Simulation summary

At the r2SCAN+rVV10 level, amorphous As29Se53Te18 (remark: a learned potential made the glass; this method failed its lab check; its conductivities tend to be low) shows a harmonic (Allen-Feldman) thermal conductivity at 100 K of 0.132 W/mK, a harmonic (Allen-Feldman) thermal conductivity at 150 K of 0.139 W/mK, a harmonic (Allen-Feldman) thermal conductivity at 200 K of 0.141 W/mK, a harmonic (Allen-Feldman) thermal conductivity at 250 K of 0.143 W/mK, a harmonic (Allen-Feldman) thermal conductivity at 400 K of 0.144 W/mK and a harmonic (Allen-Feldman) thermal conductivity at 500 K of 0.145 W/mK.
At the r2SCAN+rVV10 level, amorphous aluminum hafnium tungsten oxide (Hf/(Al+Hf+W) = 0.36, W/(Al+Hf+W) = 0.17) (remark: a learned potential made the glass; this method failed its lab check; its conductivities tend to be low) shows a harmonic (Allen-Feldman) thermal conductivity at 100 K of 0.348 W/mK, a harmonic (Allen-Feldman) thermal conductivity at 150 K of 0.498 W/mK, a harmonic (Allen-Feldman) thermal conductivity at 200 K of 0.613 W/mK, a harmonic (Allen-Feldman) thermal conductivity at 250 K of 0.700 W/mK, a harmonic (Allen-Feldman) thermal conductivity at 400 K of 0.851 W/mK and a harmonic (Allen-Feldman) thermal conductivity at 500 K of 0.901 W/mK.
According to r2SCAN+rVV10, a-SiB (density 2.318 g/cm³) (remark: a learned potential made the glass; this method failed its lab check; its conductivities tend to be low) has a harmonic (Allen-Feldman) thermal conductivity at 600 K of 0.839 W/mK.
According to r2SCAN+rVV10, a-SiBaAlON (28.4 at.% Si, 5.2 at.% Ba, 3.7 at.% Al, 52.6 at.% O and 10 at.% N) (remark: a learned potential made the glass; this method failed its lab check; its conductivities tend to be low) has a harmonic (Allen-Feldman) thermal conductivity at 600 K of 0.967 W/mK.